Simulation summary

| crystal | case | theory | remark | result |
|---|---|---|---|---|
| Sc(CH3NCH2)(N(CH3)2)2 adsorbed on Sc/Si-terminated ScSi(010) (axes c < a < b) | - | rev-vdW-DF2 | the program warned about an electronic state | net QTAIM charge on the adsorbate -1.11 e; adsorption-induced work function change at a coverage of one adsorbate per 1.6 nm² -0.08 eV; upper end of the adsorbate's harmonic vibrational spectrum 3017 cm-1 |
| Cl-precovered Mo(110) (8.0 Cl per nm²) with adsorbed MoOCl4 | in-plane cell area 1.12 nm² | rev-vdW-DF2 | the layer rearranges into a higher form than its reference, and a lower one may exist; an adsorbed state may be short-lived | net QTAIM charge on the adsorbate -1.22 e; adsorption-induced work function shift Δφ 0.85 eV; upper end of the adsorbate's harmonic vibrational spectrum 469 cm-1 |
| CO adsorbed on Ru(0001) precovered with 9.8 O per nm² | 1.02 nm² cell | rev-vdW-DF2 | - | net QTAIM charge on the adsorbate -0.10 e; adsorption-induced work function shift Δφ 0.01 eV; upper end of the adsorbate's harmonic vibrational spectrum 2013 cm-1 |
| tBuOH adsorbed on bare W(110) | coverage 0.88 per nm², intact | r2SCAN+rVV10 | - | net atoms-in-molecules (Bader) charge on the adsorbate -0.02 e; ΔWF on adsorption -1.19 eV |
| pyrrole adsorbed on bare θ-TaN(0001), ending in Ta | non-dissociative adsorption, θ = 1.12 nm⁻² | r2SCAN+rVV10 | the surface is metastable, as it has a lower form | net atoms-in-molecules (Bader) charge on the adsorbate -1.65 e; ΔWF on adsorption -1.47 eV |
| SiH2I adsorbed on Si-terminated PtSi(011) (axes b < a < c) | - | rev-vdW-DF2 | - | net QTAIM charge on the adsorbate 0.02 e; adsorption-induced work function change at a coverage of one adsorbate per 1.58 nm² -0.24 eV; upper end of the adsorbate's harmonic vibrational spectrum 2169 cm-1 |
| SiFCH3 on Si-terminated hexagonal MoSi2(10-11) | - | rev-vdW-DF2 | - | net QTAIM charge on the adsorbate 0.04 e; adsorption-induced work function change at a coverage of one adsorbate per 1.07 nm² -0.16 eV; upper end of the adsorbate's harmonic vibrational spectrum 3032 cm-1 |
| atomic N adsorbed on bare Rh(111) | coverage 1.01 per nm² | r2SCAN+rVV10 | - | net atoms-in-molecules (Bader) charge on the adsorbate -0.72 e; ΔWF on adsorption 0.08 eV; magnitude of the net Hirshfeld spin moment on the adsorbate 0.00 μ_B |
| CCCCC on Al-terminated RuAl(100) | - | rev-vdW-DF2 | - | net QTAIM charge on the adsorbate -3.24 e; adsorption-induced work function change at a coverage of one adsorbate per 1.07 nm² 1.09 eV; upper end of the adsorbate's harmonic vibrational spectrum 1766 cm-1 |
| Ir(CH3C(O)CC(CH3)O)(CO)2 adsorbed on Ir(211) | - | rev-vdW-DF2 | some starts fell apart, so it may be short-lived | net QTAIM charge on the adsorbate -0.43 e; adsorption-induced work function change at a coverage of one adsorbate per 1.82 nm² -0.47 eV; upper end of the adsorbate's harmonic vibrational spectrum 3062 cm-1 |
| H2O2 adsorbed on the α-quartz SiO2 (0001) surface (9.7 geminal silanols nm⁻²) | non-dissociative adsorption, θ = 0.70 nm⁻² | r2SCAN+rVV10 | - | net atoms-in-molecules (Bader) charge on the adsorbate 0.01 e; vacuum energy level shift on adsorption -0.23 eV |
| HBr adsorption on fluorinated bixbyite Y2O3(111), bridging F coverage 3.1 nm⁻² | non-dissociative adsorption, θ = 0.52 nm⁻² | r2SCAN+rVV10 | at best metastable, as a reacted form is lower in r2SCAN+rVV10 | net atoms-in-molecules (Bader) charge on the adsorbate 0.00 e; vacuum energy level shift on adsorption -0.18 eV |